Simulation summary

Calculations on fluorite-type barium dichloride with PBE+D3(BJ) yield an E − E(Pnma) of 3.38 meV per atom.